We ran HSE06 on r2SCAN+rVV10 geometries on a free-standing (110) film of 6 cation layers cut from tetragonal (P42/nmc) ZrO2 (indexed on a 3.6 × 3.6 × 5.2 Å cell, with 1 × (3 O replaced by 2 N) on each face per 26 Å² cell) (remark: not checked against measurements; it may have no barrier to the lower form; only metastable; the k-mesh can miss a band edge) and found that its ionization energy of the surface with the higher vacuum level is 7.35 eV, its ionization potential (IP) at the face with the lower vacuum level is 5.50 eV, its electron affinity Eea of the termination with the higher vacuum energy is 4.17 eV, its lower-vacuum-level-side electron affinity is 2.33 eV and its computed electronic band gap (counting any surface states) is 3.18 eV. When a free-standing (100) film of 6 cation layers cut from polar orthorhombic (Pca21) Hf0.5Zr0.5O2 (polar axis c, Hf and Zr in alternate planes, at -3% biaxial strain, bare) is calculated with HSE06 on r2SCAN+rVV10 geometries (remark: this method missed its lab check; the k-mesh can miss a band edge), the E_vac − E_VBM(bulk) at the positive polar surface is 8.73 eV and the bulk-referenced IP on the negative side of the polarization is 8.91 eV. When a free-standing (-111) film of 5 cation layers cut from monoclinic (P21/c) HfO2 (at +1.5% biaxial strain, bare) is calculated with one-shot HSE06 on r2SCAN+rVV10 orbitals and geometries (remark: not checked against measurements; the k-mesh can miss a band edge), the ionisation potential averaged over the two faces is 7.53 eV, the depth of the conduction band minimum below the vacuum level, averaged over both faces is 2.05 eV and the computed electronic band gap (counting any surface states) is 5.48 eV. When a free-standing (1̄11) slab of monoclinic (P21/c) HfO₂ with 6 cation layers (bare, doped with 1 Si for Hf per 44 Å² cell, dopants in the second cation layer) is calculated with one-shot HSE06 on r2SCAN+rVV10 orbitals and geometries (remark: not checked against measurements; the k-mesh can miss a band edge), the ionization energy (IE) on the side nearer the dopant atoms is 7.51 eV, the IE (face away from the dopants) is 7.60 eV, the E_vac − E_CBM at the surface near the dopants is 2.04 eV, the EEA at the face opposite the dopant side is 2.14 eV and the computed electronic band gap (counting any surface states) is 5.47 eV. When a (0001) slab in vacuum with 2 cation layers cleaved from bulk wurtzite ZnO (space group P6_3mc) (2×2 cell, with 1 × (O²⁻ added on the positive face and O²⁻ taken off on the negative face) per 36 Å² cell, faces named by its polarization as cut) is calculated with HSE06 on r2SCAN+rVV10 geometries (remark: not checked against measurements; the film left that phase as it relaxed, and what it became depends on the search; the phase may yet survive in DFT; the k-mesh can miss a band edge), the ionization energy (IE) of the surface toward which the polarization points is 6.25 eV, the VBM depth below the vacuum level of the negative polar face is 6.26 eV, the electron affinity (EA) on the face with positive polarisation charge is 3.12 eV, the electron affinity (EA) on the face with negative polarisation charge is 3.13 eV and the computed electronic band gap (counting any surface states) is 3.13 eV. When a (0001) slab in vacuum with 4 cation layers cleaved from bulk wurtzite AlN (space group P6_3mc) (bare, faces named by its polarization as cut) is calculated with r2SCAN+rVV10 (remark: not checked against measurements; the film left that phase as it relaxed, and what it became depends on the search; the k-mesh can miss a band edge), the ionization energy (IE) of the surface toward which the polarization points is 5.77 eV, the VBM depth below the vacuum level of the negative polar face is 5.79 eV, the electron affinity (EA) on the face with positive polarisation charge is 1.25 eV, the electron affinity (EA) on the face with negative polarisation charge is 1.26 eV and the computed electronic band gap (counting any surface states) is 4.53 eV. When I41/amd TiO₂ (anatase) as a freestanding (001) slab 6 cation layers thick (double-sided adsorption, 6 HF per side per (2×2) cell of 57 Å²) is calculated with one-shot HSE06 on r2SCAN+rVV10 orbitals and geometries (remark: this method missed its lab check; some molecules are loosely bound and turn easily; sensitive to the arrangement of H; the k-mesh can miss a band edge), the ionization energy (IE) from the bulk VBM to the mean vacuum level of the two faces is 8.56 eV. We ran r2SCAN+rVV10 on a free-standing (100) film of 6 cation layers cut from rutile (P42/mnm) SnO2 (2×1 cell, with 2 HF taken up on each face per 30 Å² cell) (remark: the same calculation in HSE06 missed its lab check; sensitive to the arrangement of H; the k-mesh can miss a band edge) and found that its ionization energy (IE) from the bulk VBM to the mean vacuum level of the two faces is 8.44 eV. When a freestanding (111) film of cubic-phase CeO₂ (fluorite, space group Fm-3m) with a thickness of 2 cation layers (nothing adsorbed on either face) is calculated with r2SCAN+rVV10 (remark: not checked against measurements; the k-mesh can miss a band edge), the ionisation potential averaged over the two faces is 6.53 eV, the depth of the conduction band minimum below the vacuum level, averaged over both faces is 4.44 eV and the computed electronic band gap (counting any surface states) is 2.09 eV. When a free-standing (210) film of 16 cation layers cut from rock salt (Fm-3m) MgO (2×1 cell, with 2 H2O taken up on each face per 39 Å² cell) is calculated with one-shot HSE06 on r2SCAN+rVV10 orbitals and geometries (remark: not checked against measurements; sensitive to the arrangement of H; the k-mesh can miss a band edge), the ionisation potential averaged over the two faces is 5.89 eV, the depth of the conduction band minimum below the vacuum level, averaged over both faces is 0.98 eV and the computed electronic band gap (counting any surface states) is 4.91 eV.